## argutite (GeO$_2$), Ge-site Tc, charge -1, spin 1, about D2h symmetry, nucleus: O with 3 Ge at 1.87 to 1.92 Å, 3.94 Å from the atom with the most spin, mean of 8 alike
PBEsol on HSE06 geometries results
isotropic ¹⁷O HFCC: -1.28 MHz
¹⁷O dipolar hyperfine coupling T (A∥ = a$_{iso}$ + 2T): -0.30 MHz
¹⁷O nuclear quadrupole coupling e²Qq/h: 7.73 MHz
atomic spin population (Voronoi partitioning): 0.002 electrons

## amorphous In2O3, O atom (bonded to 4 In; 2.72 Å from the defect) at interstitial H (charge -1; as H on metal; nearest metals In at 2.1 Å, In at 2.2 Å, In at 2.4 Å, In at 2.5 Å and In at 3.2 Å)
DFT-r2SCAN results
remark: such values missed their lab check; a learned potential made the glass; usually not the lowest form at this charge; includes a lasting rearrangement of the glass
electric quadrupole coupling constant C_Q of the O-17 nucleus: 1.95 MHz
quadrupolar asymmetry parameter η$_Q$: 0.89

## α-cristobalite SiO2(101) with 4.9 single silanols per nm², band of the O-C stretch of CH3 bonded to O (2 modes per cell) at the reacting site after the step O-H* + SiPh(OMe)3 → O-SiPh(OMe)2* + MeOH, 1.6 nm² cell
rev-vdW-DF2 results
remark: not checked against measurements; the product may have lower forms
surface-normal component of the infrared intensity per cell: 11 km/mol

## clean Ru(0001), band of the C-H stretch of CH3 bonded to C (the 2nd highest in wavenumber of 3 such; one mode per cell) at the reacting site after the step Cu(acac)2 → Cu(acac)* + acac*, 1.0 nm² cell
r2SCAN+rVV10 results
remark: the product may have lower forms
mean internuclear distance r of the bonds taking part in the stretch: 1.121 angstrom
Cartesian IFC between the bonded atoms in the bond direction: 22.7 eV/Å²

## single Hf atom adsorbed at the B step edge (triangular microfacet) of Ir(111)
transition-state theory on PBEsol with r2SCAN+rVV10's prefactor results
remark: the same calculation in r2SCAN+rVV10 missed its lab check on barriers; the prefactor is assumed, and may be tenfold off
interlayer mass-transport rate per path, exchange mechanism, downward, at 25 °C: 0.41 s⁻¹
interlayer mass-transport rate per path, exchange mechanism, downward, at 100 °C: 150 s⁻¹
interlayer mass-transport rate per path, exchange mechanism, downward, at 250 °C: 120000 s⁻¹
interlayer mass-transport rate per path, exchange mechanism, downward, at 400 °C: 4.9e+06 s⁻¹

## clean Cu(100), Cl atom (bonded to 4 Cu of the surface) of reacted Si2Cl6 (split into Cl5Si2 (on Cu) and Cl (on Cu)), coverage 0.99 per nm²
r2SCAN ΔSCF on r2SCAN+rVV10 geometries results
remark: its lab check passed, but had no case like this; other products may be lower
Cl 2p3/2 binding energy (referenced to the Fermi level, calibrated to one measured line): 198.68 eV

## the reaction AlCpI2* → AlCpI* + I* on Al-terminated D023-ZrAl3(110)
RPBE//rev-vdW-DF2 results
remark: this method puts whole depositions too far uphill
ΔE$_{rxn}$ (species adsorbed separately): -0.44 eV

## monoclinic HfO$_2$ (P2$_1$/c), defect pair of Hf-site Mg and O-site S, charge +2, at a 3-fold site of O, C1 symmetry, local vibrational mode: the 2nd highest of 2, mainly a stretch of O-S
PBEsol at r2SCAN's lattice results
remark: its lab check passed, but had no case like this; may lie within the host's longitudinal optical band
vibrational frequency in the harmonic approximation: 816 cm^-1

## an intermediate of the gas-phase ligand exchange Cu(dmap)2 + SiH3N(CH3)2 → Cu(N(CH3)2)(dmap) + SiH3OCH(CH2N(CH3)2)(CH3), doublet, with both the old and the new bonds; dmap: 1-dimethylamino-2-propoxide
PW6B95-D3(BJ)//ωB97X-D3(BJ) results
remark: not checked against measurements
enthalpy relative to the separated reactants at 298 K: -36.9 kJ/mol

## gallium zinc oxide (amorphous, 1 Ga per 2 Zn), Zn atom (neighbours O at 1.91, 2.03 and 2.05 Å; H at 1.66 Å; nearest metal Zn at 2.55 Å; 1.66 Å from the defect) at an O vacancy holding two H (charge 0; as two H on metals; the missing O was bonded to 1 Ga and 3 Zn; nearest metals Ga at 1.7 Å, Zn at 2.2 Å, Zn at 2.4 Å, Zn at 2.5 Å and Zn at 3.3 Å)
HSE06 on r2SCAN geometries results
remark: such values missed their lab check; a learned potential made the glass; includes a lasting rearrangement of the glass
⁶⁷Zn NQCC (C_Q): -22.1 MHz
quadrupolar asymmetry parameter η$_Q$: 0.65

## monoclinic ZrO2 (P21/c), Nb on Zr's site next to interstitial F, charge -2, spin 1, about C1 symmetry, nucleus: Zr with 7 O at 2.03 to 2.30 Å, 3.39 Å from the atom with the most spin
PBEsol on HSE06 geometries results
remark: hardly checked against measurements for such a metal; the isotropic part is numerically unsure by about 3 MHz; the isotropic part lacks core polarization
isotropic ⁹¹Zr HFCC: -3.66 MHz

## amorphous In-Ga-Zn-O (In:Ga:Zn = 4:1:1), Ga atom (bonded to 5 O; 2.47 Å from the defect) at an O vacancy holding two H (charge 0; as two H on metals; the missing O was bonded to 3 In and 1 Zn; nearest metals In at 2.2 Å, Zn at 2.2 Å, In at 2.3 Å, In at 2.5 Å and Ga at 3.2 Å)
LAK on r2SCAN geometries results
remark: such values missed their lab check; a learned potential made the glass
C_Q (e²qQ/h) of ⁷¹Ga: 20.3 MHz

## wurtzite GaN (P63mc), Fe on Ga's site next to interstitial N, in its lowest form at each charge
DFT-HSE06 results
remark: not checked against measurements
formation energy relative to the unstrained crystal at -1.5% hydrostatic volume strain, defect charge 0: 201 meV
formation energy relative to the unstrained crystal at +1.5% hydrostatic volume strain, defect charge 0: -196 meV
formation enthalpy change of the defect in charge state 0 with -2% equibiaxial strain in the (001) plane: 188 meV
formation enthalpy change of the defect in charge state 0 with +2% equibiaxial strain in the (001) plane: -207 meV
E$_{form}$(ε = -1%) − E$_{form}$(ε = 0), uniaxial σ ∥ [100], q = 0, lowest-energy orientation: 0 meV
E$_{form}$(ε = +1%) − E$_{form}$(ε = 0), uniaxial σ ∥ [100], q = 0, lowest-energy orientation: -50 meV

## monoclinic (P21/c) Hf0.5Zr0.5O2 with Cr on 18.8% of the cation sites and compensating vacancies on 4.69% of the O sites, stress-free, one quasi-random Hf13Zr13Cr6O61 cell
DFT-r2SCAN results
remark: not checked against measurements
E − E_Pca2_1: -35.9 meV per formula unit

## Pd$_2$Si (P$\bar{6}$2m), Pd-site Os, the lowest of the inequivalent sites
DFT-r2SCAN results
remark: not checked against measurements
defect formation energy of dissolved Os, chemical potentials fixed by bulk Os and bulk Pd: 1.52 eV

## AlH$_3$(N(CH$_3$)$_3$) adsorbed on the (110) surface of molybdenum precovered with 8.0 Cl per nm², 1.12 nm² cell
rev-vdW-DF2 results
remark: this method missed its lab check on clean surfaces; the layer rearranges into a higher form than its reference, and a lower one may exist; it may split as it lands
ΔE$_{ads}$ (negative for stable adsorption): -1.78 eV